r2SCAN meta-GGA gives K3BiPu2O9 (Cm, no. 8) a density-of-states mass of conduction electrons of 9.5 mₑ, a N_C (300 K) of 7.4e+20 cm⁻³, a ΔE to next CB (same spin) of 0.00 eV, an effective mass of a hole (m*_h) of 32 mₑ, a hole DOS effective mass of 16 mₑ and a 300 K effective density of valence-band states N_V of 1.6e+21 cm⁻³. r2SCAN meta-GGA predicts that Sc11Sb3O24 (P1) has a density-of-states mass of conduction electrons of 1.3 mₑ, a N_C (300 K) of 3.6e+19 cm⁻³, an E_CB2 − E_CB1 of 0.94 eV, an effective mass of a hole (m*_h) of 4.7 mₑ, a hole DOS effective mass of 8.7 mₑ and a 300 K effective density of valence-band states N_V of 6.4e+20 cm⁻³. r2SCAN+rVV10 gives Tl2LaCeS4 (P2/m, no. 10) a density-of-states mass of conduction electrons of 5.1 mₑ, a N_C (300 K) of 2.9e+20 cm⁻³, a ΔE to next CB (same spin) of 0.00 eV, an opposite-spin CB edge relative to the overall CB minimum of 0.35 eV, a hole DOS effective mass of 14 mₑ and a 300 K effective density of valence-band states N_V of 1.3e+21 cm⁻³. r2SCAN+U predicts that Li2VO(SO4)2 (I4cm, no. 108) has a density-of-states mass of conduction electrons of 15 mₑ, a N_C (300 K) of 1.5e+21 cm⁻³, a ΔE to next CB (same spin) of 0.00 eV, a hole DOS effective mass of 35 mₑ, a 300 K effective density of valence-band states N_V of 5.3e+21 cm⁻³ and an energy separation to the next valence band of the same spin of 1.05 eV. r2SCAN meta-GGA predicts that Ba3Pa2O5N2 (I4/mmm, no. 139) has a density-of-states mass of conduction electrons of 5.3 mₑ, a N_C (300 K) of 3.1e+20 cm⁻³, an E_CB2 − E_CB1 of 0.00 eV, an effective mass of a hole (m*_h) of 4.3 mₑ, a hole DOS effective mass of 3.2 mₑ and a 300 K effective density of valence-band states N_V of 1.4e+20 cm⁻³. r2SCAN meta-GGA gives Rb2ZrCl2F4 (C2/m, no. 12) a density-of-states mass of conduction electrons of 8.8 mₑ, a N_C (300 K) of 6.6e+20 cm⁻³, an E_CB2 − E_CB1 of 0.02 eV, an effective mass of a hole (m*_h) of 8.6 mₑ, a hole DOS effective mass of 14 mₑ and a 300 K effective density of valence-band states N_V of 1.4e+21 cm⁻³. r2SCAN+rVV10 gives HgIn2SnBr4 (C2/m, no. 12) a density-of-states mass of conduction electrons of 0.55 mₑ, a N_C (300 K) of 1e+19 cm⁻³, an E_CB2 − E_CB1 of 1.07 eV, an effective mass of a hole (m*_h) of 0.51 mₑ, a hole DOS effective mass of 0.90 mₑ and a 300 K effective density of valence-band states N_V of 2.1e+19 cm⁻³. r2SCAN+U gives clinopyroxene CaMnSi2O6 a density-of-states mass of conduction electrons of 0.44 mₑ, a N_C (300 K) of 7.3e+18 cm⁻³, a ΔE to next CB (same spin) of 1.32 eV, an effective mass of a hole (m*_h) of 5.2 mₑ, a hole DOS effective mass of 8.8 mₑ and a 300 K effective density of valence-band states N_V of 6.6e+20 cm⁻³. r2SCAN+U gives KMn6(P3O10)(P2O7)2 (P21/m, no. 11) a density-of-states mass of conduction electrons of 0.49 mₑ, a N_C (300 K) of 8.6e+18 cm⁻³, a ΔE to next CB (same spin) of 0.05 eV, an effective mass of a hole (m*_h) of 38 mₑ, a hole DOS effective mass of 14 mₑ and a 300 K effective density of valence-band states N_V of 1.3e+21 cm⁻³. r2SCAN+rVV10 predicts that Na3La2CeS6 (C2/m) has a density-of-states mass of conduction electrons of 1.2 mₑ, a N_C (300 K) of 3.5e+19 cm⁻³, a ΔE to next CB (same spin) of 0.09 eV, an opposite-spin CB edge relative to the overall CB minimum of 0.06 eV, a hole DOS effective mass of 20 mₑ and a 300 K effective density of valence-band states N_V of 2.2e+21 cm⁻³. r2SCAN meta-GGA gives AmTi2O6 (C2/m, no. 12) a density-of-states mass of conduction electrons of 6.7 mₑ, a N_C (300 K) of 4.4e+20 cm⁻³, a ΔE to next CB (same spin) of 0.21 eV, an effective mass of a hole (m*_h) of 7.7 mₑ, a hole DOS effective mass of 8.6 mₑ and a 300 K effective density of valence-band states N_V of 6.3e+20 cm⁻³. r2SCAN meta-GGA gives CaCu3Ti4O12 (Im-3) a density-of-states mass of conduction electrons of 6.9 mₑ, a N_C (300 K) of 4.5e+20 cm⁻³, a ΔE to next CB (same spin) of 0.03 eV, an effective mass of a hole (m*_h) of 2.8 mₑ, a hole DOS effective mass of 6.9 mₑ and a 300 K effective density of valence-band states N_V of 4.5e+20 cm⁻³. r2SCAN meta-GGA predicts that RbNaTcF6 (P-31c) has a density-of-states mass of conduction electrons of 27 mₑ, a N_C (300 K) of 3.5e+21 cm⁻³, a ΔE to next CB (same spin) of 0.00 eV, an opposite-spin CB edge relative to the overall CB minimum of 1.38 eV, a hole DOS effective mass of 27 mₑ and a 300 K effective density of valence-band states N_V of 3.5e+21 cm⁻³. r2SCAN meta-GGA predicts that CuInZrSe3 (P21/m, no. 11) has a density-of-states mass of conduction electrons of 1.1 mₑ, a N_C (300 K) of 2.8e+19 cm⁻³, an E_CB2 − E_CB1 of 0.11 eV, an effective mass of a hole (m*_h) of 1.1 mₑ, a hole DOS effective mass of 2.7 mₑ and a 300 K effective density of valence-band states N_V of 1.1e+20 cm⁻³. r2SCAN meta-GGA gives RbAgCO3 (Ibca, no. 73) a density-of-states mass of conduction electrons of 2.0 mₑ, a N_C (300 K) of 7.1e+19 cm⁻³, an E_CB2 − E_CB1 of 0.46 eV, an effective mass of a hole (m*_h) of 5.7 mₑ, a hole DOS effective mass of 8.7 mₑ and a 300 K effective density of valence-band states N_V of 6.4e+20 cm⁻³. r2SCAN+U predicts that Tl2AgUBr8 (P2/m, no. 10) has a density-of-states mass of conduction electrons of 12 mₑ, a N_C (300 K) of 1e+21 cm⁻³, a ΔE to next CB (same spin) of 0.02 eV, an effective mass of a hole (m*_h) of 1.6 mₑ, a hole DOS effective mass of 1.9 mₑ and a 300 K effective density of valence-band states N_V of 6.6e+19 cm⁻³. r2SCAN+rVV10 gives KAmBr3 (Cmcm) a density-of-states mass of conduction electrons of 0.46 mₑ, a N_C (300 K) of 7.7e+18 cm⁻³, a ΔE to next CB (same spin) of 0.11 eV, an opposite-spin CB edge relative to the overall CB minimum of 0.61 eV, an effective mass of a hole (m*_h) of 4.3 mₑ and a hole DOS effective mass of 8.4 mₑ. r2SCAN meta-GGA gives Sr2OsO5 (Pnma, no. 62) a density-of-states mass of conduction electrons of 2.9 mₑ, a N_C (300 K) of 1.3e+20 cm⁻³, a ΔE to next CB (same spin) of 0.01 eV, an effective mass of a hole (m*_h) of 5.5 mₑ, a hole DOS effective mass of 9.5 mₑ and a 300 K effective density of valence-band states N_V of 7.4e+20 cm⁻³. r2SCAN+rVV10 predicts that RbTlIrCl6 (P312, no. 149) has a density-of-states mass of conduction electrons of 14 mₑ, a N_C (300 K) of 1.2e+21 cm⁻³, a ΔE to next CB (same spin) of 1.78 eV, an effective mass of a hole (m*_h) of 44 mₑ, a hole DOS effective mass of 19 mₑ and a 300 K effective density of valence-band states N_V of 2.1e+21 cm⁻³. r2SCAN+U predicts that CaFeSbO5 (C2/c, no. 15) has a density-of-states mass of conduction electrons of 2.7 mₑ, a N_C (300 K) of 1.1e+20 cm⁻³, a ΔE to next CB (same spin) of 0.12 eV, an effective mass of a hole (m*_h) of 3.4 mₑ, a hole DOS effective mass of 3.6 mₑ and a 300 K effective density of valence-band states N_V of 1.7e+20 cm⁻³. r2SCAN+rVV10 predicts that K4HgP2 (R-3m, no. 166) has a density-of-states mass of conduction electrons of 0.32 mₑ, a N_C (300 K) of 4.5e+18 cm⁻³, an E_CB2 − E_CB1 of 1.63 eV, an effective mass of a hole (m*_h) of 4.0 mₑ, a hole DOS effective mass of 9.9 mₑ and a 300 K effective density of valence-band states N_V of 7.9e+20 cm⁻³. r2SCAN+rVV10 predicts that C3H9N3O2 (P212121) has a density-of-states mass of conduction electrons of 4.9 mₑ, a N_C (300 K) of 2.7e+20 cm⁻³, an E_CB2 − E_CB1 of 0.00 eV, an effective mass of a hole (m*_h) of 5.9 mₑ, a hole DOS effective mass of 7.6 mₑ and a 300 K effective density of valence-band states N_V of 5.3e+20 cm⁻³. r2SCAN+U predicts that LaMgCrSnO6 (Pc, no. 7) has a density-of-states mass of conduction electrons of 1.7 mₑ, a N_C (300 K) of 5.6e+19 cm⁻³, a ΔE to next CB (same spin) of 0.00 eV, an opposite-spin CB edge relative to the overall CB minimum of 0.44 eV, an effective mass of a hole (m*_h) of 3.3 mₑ and a hole DOS effective mass of 2.4 mₑ. r2SCAN meta-GGA predicts that khibinskite (K2ZrSi2O7) has a density-of-states mass of conduction electrons of 1.8 mₑ, a N_C (300 K) of 6.3e+19 cm⁻³, an E_CB2 − E_CB1 of 0.00 eV, an effective mass of a hole (m*_h) of 2.3 mₑ, a hole DOS effective mass of 2.8 mₑ and a 300 K effective density of valence-band states N_V of 1.2e+20 cm⁻³. r2SCAN meta-GGA gives fergusonite ErNbO4 a density-of-states mass of conduction electrons of 3.6 mₑ, a N_C (300 K) of 1.7e+20 cm⁻³, an E_CB2 − E_CB1 of 0.00 eV, an effective mass of a hole (m*_h) of 2.3 mₑ, a hole DOS effective mass of 2.9 mₑ and a 300 K effective density of valence-band states N_V of 1.2e+20 cm⁻³. r2SCAN meta-GGA predicts that PaIrS4 (Cccm, no. 66) has a density-of-states mass of conduction electrons of 1.6 mₑ, a N_C (300 K) of 4.8e+19 cm⁻³, an E_CB2 − E_CB1 of 0.33 eV, an effective mass of a hole (m*_h) of 1.0 mₑ, a hole DOS effective mass of 1.3 mₑ and a 300 K effective density of valence-band states N_V of 3.5e+19 cm⁻³. r2SCAN+U gives Na3NiGa2O6 (C2/m, no. 12) a density-of-states mass of conduction electrons of 13 mₑ, a N_C (300 K) of 1.2e+21 cm⁻³, a ΔE to next CB (same spin) of 1.59 eV, an effective mass of a hole (m*_h) of 17 mₑ, a hole DOS effective mass of 10 mₑ and a 300 K effective density of valence-band states N_V of 7.9e+20 cm⁻³. r2SCAN+rVV10 gives BaPb4Cl10 (R-3m, no. 166) a density-of-states mass of conduction electrons of 3.4 mₑ, a N_C (300 K) of 1.6e+20 cm⁻³, an E_CB2 − E_CB1 of 0.24 eV, an effective mass of a hole (m*_h) of 2.3 mₑ, a hole DOS effective mass of 4.9 mₑ and a 300 K effective density of valence-band states N_V of 2.7e+20 cm⁻³. r2SCAN+rVV10 predicts that CsNa2P (Pmmn, no. 59) has a density-of-states mass of conduction electrons of 0.18 mₑ, a N_C (300 K) of 1.9e+18 cm⁻³, an E_CB2 − E_CB1 of 0.55 eV, an effective mass of a hole (m*_h) of 1.4 mₑ, a hole DOS effective mass of 2.3 mₑ and a 300 K effective density of valence-band states N_V of 8.7e+19 cm⁻³. r2SCAN meta-GGA predicts that Nb2O5 (C2) has a density-of-states mass of conduction electrons of 2.0 mₑ, a N_C (300 K) of 7.3e+19 cm⁻³, an E_CB2 − E_CB1 of 0.89 eV, an effective mass of a hole (m*_h) of 1.2 mₑ, a hole DOS effective mass of 1.7 mₑ and a 300 K effective density of valence-band states N_V of 5.6e+19 cm⁻³. r2SCAN+rVV10 predicts that VCl5 (P-1) has a density-of-states mass of conduction electrons of 12 mₑ, a N_C (300 K) of 9.8e+20 cm⁻³, an E_CB2 − E_CB1 of 0.00 eV, an effective mass of a hole (m*_h) of 4.2 mₑ, a hole DOS effective mass of 6.3 mₑ and a 300 K effective density of valence-band states N_V of 3.9e+20 cm⁻³. r2SCAN meta-GGA predicts that Ba3Cu2Al2F16 (P21, no. 4) has a density-of-states mass of conduction electrons of 17 mₑ, a N_C (300 K) of 1.8e+21 cm⁻³, a ΔE to next CB (same spin) of 0.00 eV, an opposite-spin CB edge relative to the overall CB minimum of 0.07 eV, a hole DOS effective mass of 17 mₑ and a 300 K effective density of valence-band states N_V of 1.8e+21 cm⁻³.